Simulation summary

InGa3Al2As6 in P3m1; PBEsol; energy of formation: -0.31 eV per atom
LaAu2ZnAl2 in No. 164; TM; energy of formation: -0.49 eV per atom